At the ωB97M-V/SMD//B3LYP-D4 with 12 explicit outer waters level, the aqueous equilibrium [Al(SO4)(H2O)5]⁺ + SO4²⁻ ⇌ [Al(SO4)2(H2O)4]⁻ + H2O (ligand, in any protonation state: sulfate) (remark: this method missed its lab check; the method's mean absolute error on like measurements is 1.8 log units) shows a log10 of the association constant at 25 °C of 1.7 and a standard Gibbs free energy of reaction at 25 °C of -9.9 kJ mol⁻¹.
According to r2SCAN+rVV10//rev-vdW-DF2, HCN/t-WSi$_{2}$(112) (Si-terminated) (remark: the same calculation in rev-vdW-DF2 missed its lab check; the surface itself rearranges) has a surface binding energy of the adsorbate, E$_{b}$ (negative if bound) of -1.77 eV and a formation energy referenced to gas-phase CH$_{4}$, NH$_{3}$ and H$_{2}$ of 1.81 eV.
At the r2SCAN+rVV10 level, a gain peak (mostly the bend of CH bonded to two C and Ru) in the infrared difference spectrum (after less before, reacting groups only, field normal to the surface, 20 cm-1 line width) of the step Si-H* + RuCp2 → Si-Ru(C5H5)* + CpH on hydrogen-terminated silicon (100)-(2×1) with one hydrogen atom at each end of every dimer (cell covering 1.2 square nanometres) (remark: not checked against measurements; this method's intensities are noisy on Si and Ge, and weak ones by twofold or more; the product may have lower forms) shows an integrated absorption intensity A gained per cell, as for one IR line of equal height of 2.5 km/mol.
At the scalar-relativistic r2SCAN level, the Ca–Rb pair (neutral atoms, isolated) (minimum-energy electronic state among those found) shows an energy separation of the two lowest-lying electronic configurations found at an internuclear distance of 0.25 Å of 0.85 eV, an energy separation of the two lowest-lying electronic configurations found at an internuclear distance of 0.3 Å of 0.57 eV, an energy separation of the two lowest-lying electronic configurations found at an internuclear distance of 0.35 Å of 0.18 eV, an energy separation of the two lowest-lying electronic configurations found at an internuclear distance of 0.7 Å of 0.36 eV, an energy separation of the two lowest-lying electronic configurations found at an internuclear distance of 0.8 Å of 0.25 eV and an energy separation of the two lowest-lying electronic configurations found at an internuclear distance of 0.9 Å of 0.01 eV.
According to PBEsol + non-self-consistent spin-orbit coupling, platinum (No. 225) (remark: not checked against measurements) has a ballistic conductance per cross-sectional area of the bulk crystal for [110] transport at 300 K of 1.76 ×10¹⁵ S/m².
At the HSE06 on r2SCAN geometries level, a Ga atom (neighbours O at 1.82, 1.85, 1.85 and 1.87 Å; nearest metal Ga at 3.03 Å; 2.55 Å from the defect) at interstitial H (charge 0; as H on metal; nearest metals Zn at 1.7 Å, Ga at 1.9 Å, Ga at 2.6 Å, Zn at 2.8 Å and Ga at 3.4 Å) in Ga-Zn-O in the amorphous phase (Ga:Zn at. ratio 2:1) (remark: a learned potential made the glass; the structure isn't a minimum in HSE06; this form is never the stable one in HSE06) shows a s-projected atomic spin population (PAW sphere) of -0.002 electrons, an on-site p spin magnetisation within the PAW radius of -0.003 electrons and an on-site d spin population (PAW sphere) of -0.001 electrons.
At the GGA-PBEsol level, the band of the N-H stretch of weakly hydrogen-bonded NH bonded to two Si (one mode per cell) at the reacting site before the step N-H* + SiMe3Cl → N-SiMe2Cl* + CH4 on β-Si$_{3}$N$_{4}$(0001) (NH$_{2}$: 6.0 nm⁻², NH: 6.0 nm⁻²) (cell covering 1.5 square nanometres) (remark: not checked against measurements) shows an infrared band strength per cell for out-of-plane polarisation of 18 km/mol.
According to ωB97M-V/C-PCM//B3LYP-D4, the Al-N bond-breaking step in wet etching by aqueous OH⁻ (with AlN in alkali modeled as the [Al(OH)$_{3}$-NH$_{2}$]⁻ cluster) (3 additional explicit water molecules, 1 M etchant, hydrolysis) (remark: this method missed its lab check; the change with temperature is unreliable; continuum solvation is poor at so high a charge; the metal has fewer neighbors than in many solids, so may react far more easily than its film; the metal may hold too few waters; ωB97M-V's barriers on metals are below measured ones) has a log10 of the per-bond transition state theory rate in s⁻¹ at 80 °C in 1 M etchant of 10.7.
At the rev-vdW-DF2 on r2SCAN+rVV10 geometries level, one N2 molecule in glassy AlN (lowest-energy solute site in one amorphous cell, centred 2.49 Å from the nearest atom of the solute-free host, minimum solute–host separation r(N–Al) = 2.07 Å) (remark: not checked against measurements; a learned potential made the glass; for the intact gas, which may also react with the glass; the gas is partly an ion, which semilocal DFT favours) shows a solution energy E$_{sol}$ (gas-phase reference, negative = bound) of 1.48 eV.
At the PBE0-D3(BJ)//ωB97X-D3(BJ) level, the gas-phase ligand exchange Sn(N(CH3)2)4 + AlH3 → SnH(N(CH3)2)3 + AlH2(N(CH3)2) (remark: not checked against measurements) shows an enthalpy of reaction at 298 K of -97.9 kJ mol⁻¹.
According to r2SCAN molecular dynamics, a recoil event initiated on the oxygen sublattice of magnesium monoxide (No. 225) (one simulation of a primary knock-on atom with 6 bonds to magnesium, 0 K cell of 184 atoms, launched with 74 eV roughly 3° off [211] and 33° from head-on toward a bonded neighbor, launch line passing 1.1 Å from the magnesium atom 1.8 Å ahead) (remark: the pseudopotentials are a few % off in the closest collision) has a primary knock-on atom (PKA) kinetic energy E$_{k}$ at a simulation time of 2.64 fs of 68.89 eV, a primary knock-on atom (PKA) kinetic energy E$_{k}$ at a simulation time of 3.79 fs of 61.97 eV, a primary knock-on atom (PKA) kinetic energy E$_{k}$ at a simulation time of 5.81 fs of 51.33 eV, a primary knock-on atom (PKA) kinetic energy E$_{k}$ at a simulation time of 8.47 fs of 51.54 eV, a primary knock-on atom (PKA) kinetic energy E$_{k}$ at a simulation time of 12.22 fs of 18.85 eV and a primary knock-on atom (PKA) kinetic energy E$_{k}$ at a simulation time of 18.35 fs of 19.06 eV.
At the transition-state theory on optB88-vdW//r2SCAN+rVV10 level, the reaction Ru(chd)(CO)3 → C9H7O3Ru* + H* (by C-H scission; Ru(chd)(CO)3 = tricarbonyl(1,3-cyclohexadiene)ruthenium) at a full inhibitor layer of (dimethylamino)trimethylsilane (bound by SiMe3(NMe2) → SiC5H14N* + ½ H2; 1.9 per nm²) on clean (0001) surface of ruthenium (1.57 nm² supercell, gas pressure 10 Pa) (remark: not checked against measurements; from a constrained structure, not a true saddle; the inhibitors move aside, over an unknown barrier; the top may be a constrained point on the way into the layer; with estimated vibrations) shows a log10(net TOF / s⁻¹) at 150 °C, without competing reactions of -8.7, a log10(net TOF / s⁻¹) at 250 °C, without competing reactions of -7.4 and a log10(net TOF / s⁻¹) at 350 °C, without competing reactions of -6.5.
According to r²SCAN, S substituting for Si at the (131) twin boundary in C54 TiSi2 (most stable site, one solute atom per 0.73 nm², with a the shortest axis and c the longest) has a shortest S–Ti interatomic distance involving the solute of 2.46 Å, a shortest S–Si interatomic distance involving the solute of 2.67 Å, a S solute charge from Bader analysis of -1.25 e and a volume of the Voronoi polyhedron around the S solute of 14.1 Å3.
According to DFT-LDA, brookite TiO2 with 5 Hf for Ti in 8 formula units (one quasi-random cell, stress-free) (remark: the same calculation in r2SCAN+rVV10 missed its lab check; these methods wrongly put other TiO2 phases below rutile; the brookite cell's phonons weren't tested) has a relative energy (rutile = 0) of -22.9 meV per formula unit.
According to transition-state theory on r2SCAN+rVV10, the reaction Ga-O + H2 → Ga-H + H-O of one molecule with one Ga-O bond in glassy InGaZnO$_{4}$ (at one 1.89 Å bond of the attacked GaO5 unit, selected for low transition-state energy, the leaving O bound to 2 Ga and 1 Zn at 96° and 149° from the bond) (remark: not checked against measurements; a learned potential made the glass; other bonds change too; reducing the cations instead may be far more favourable; includes the molecule's move from another atom, where it may react more easily; the attacked bond doesn't fully break; no tunnelling or back reaction) has a log₁₀(k$_{0}$/s⁻¹) at 25 °C, with the zero-point term absorbed into the prefactor k$_{0}$ of 13.7, a log₁₀(k$_{0}$/s⁻¹) at 400 °C, with the zero-point term absorbed into the prefactor k$_{0}$ of 13.3 and a log₁₀(k$_{0}$/s⁻¹) at 900 °C, with the zero-point term absorbed into the prefactor k$_{0}$ of 13.1.
At the ωB97M-V/SMD//B3LYP-D4 with no outer waters level, [MgCl(H$_{2}$O)$_{5}$]⁺(aq) (singlet state, octahedral geometry) shows a Wiberg index W_Mg–Cl of 0.17, a minimum Mg–water Wiberg bond order of 0.08 and a Mg–H₂O Wiberg bond order (highest value) of 0.09.
At the r2SCAN + T-matrix and Boltzmann transport level, the $\mathrm{Pb_{Ga}}$ defect in wurtzite gallium mononitride (No. 186) (direction-averaged, defect charge +1, carrier-phonon scattering not included) (remark: this method missed its lab check on dopants that give free carriers; the defect's scattering is probably a little low) shows a κ$_{lat}$(300 K) at a defect concentration of 1×10¹⁷ cm⁻³ of 239 W m⁻¹ K⁻¹, a κ$_{lat}$(300 K) at a defect concentration of 1×10¹⁸ cm⁻³ of 231 W m⁻¹ K⁻¹, a lattice thermal conductivity at 300 K for a defect concentration of 1 × 10¹⁹ cm⁻³ of 189 W m⁻¹ K⁻¹, a κ$_{L}$ at 300 K with 1 × 10²⁰ defects/cm³ of 98.0 W m⁻¹ K⁻¹ and a lattice part of the thermal conductivity at 300 K with 1 × 10²¹ defects per cm³ of 30.5 W m⁻¹ K⁻¹.
At the RPBE//r2SCAN+rVV10 level, the reaction Zn* + F* + H(Me2amd)(g) → Zn(Me2amd)* + HF(g) (Me2amd = N,N'-dimethylacetamidinate) at a top Zn atom (originally bonded to 5 F) on ZnF2(110) (1.65 nm² cell) (remark: not checked against measurements) shows a reaction energy ΔE for taking up the ligand of 0.77 eV.
According to r2SCAN-D4//ωB97X-D3(BJ), the gas-phase dissociative ionization e⁻ + WF5(OiPr) → WF5 + OiPr⁺ (rearranged) + 2 e⁻ (remark: not checked against measurements) has a thermochemical threshold E$_{th}$(0 K) of 9.90 eV.
At the transition-state theory on r2SCAN+rVV10 level, the reaction O-H* + HfCl4 → O-HfCl3* + HCl at a full inhibitor layer of trimethoxy(propyl)silane (bound by Si(nPr)(OMe)3 + H* → SiC5H13O2* + CH4O; 2.3 per nm²) on hydroxylated m-ZrO$_{2}$(-111) with 4.5 bridging OH/nm² (1.33 nm² supercell, gas pressure 10 Pa) (remark: not checked against measurements; other bonds change too; with estimated vibrations) shows a log10(net TOF / s⁻¹) at 150 °C, without competing reactions of -8.9, a log10(net TOF / s⁻¹) at 250 °C, without competing reactions of -7.4 and a log10(net TOF / s⁻¹) at 350 °C, without competing reactions of -6.4.
At the PBEsol ΔSCF on r2SCAN geometries level, the $\mathrm{P_{O}}$ defect in beta-gallia (charge +1, on the O site with 3 Ga at 1.84 to 1.94 Å, atom: O with 1 P at 1.74 Å and 2 Ga at 2.00 Å, 1.7 Å from the defect) (remark: such values missed their lab check) shows a ΔE$_{B}$(O 1s) relative to the same site in the perfect lattice of 2.12 eV and a ΔE$_{B}$(O 1s) relative to the perfect-crystal O site average of 2.23 eV.
According to GGA-PBEsol, monoclinic (P21/c) Hf0.5Zr0.5O2 with Y on 6.25% of the cation sites, Ti on 3.12% of the cation sites and compensating vacancies on 1.56% of the O sites (stress-free, one quasi-random Zr15Hf14Y2TiO63 cell) has an average clamped static dielectric constant of 19.5, a lowest principal static κ at fixed strain of 16.7, an intermediate principal value of the clamped static dielectric tensor of 20.0 and a largest principal static relative permittivity ε^S of 21.8.
At the r²SCAN level, an In atom (bonded to 6 O; 3.62 Å from the defect) at interstitial H (charge -1; as H on metal; nearest metals In at 1.8 Å, In at 2.0 Å, Ga at 3.2 Å, In at 3.3 Å and Zn at 3.5 Å) in a-InGaZnO (In:Ga:Zn = 10:1:1) (remark: such values missed their lab check, which had only other elements; a learned potential made the glass; usually not the lowest form at this charge) shows a ¹¹⁵In quadrupolar coupling constant C_Q of 194 MHz and an electric field gradient asymmetry parameter of 0.42.
At the ωB97M-V//r2SCAN+rVV10 level, the reaction O-SiMe2(NMe2)* + HCOOH → O-SiMe2(O2CH)* + HNMe2 (co-reactant's ligand exchange; following O-H* + SiMe2(NMe2)2 → O-SiMe2(NMe2)* + HNMe2; the grafted Si is bonded to one O of the surface) on α-cristobalite SiO$_{2}$(101) terminated by 4.9 non-geminal single silanol groups per nm² (cell cross-section 1.63 nm² parallel to the surface) (remark: r2SCAN+rVV10 missed its lab check on barriers; the saddle may be that of another motion) shows an E$_{a}$ (relative to the adsorbed state) of 0.33 eV, an apparent barrier referenced to separated reactants of 0.05 eV, a reverse activation energy from the adsorbed products of 0.85 eV and an effective energy barrier including the desorption step (largest climb from any state to any later state) of 0.33 eV.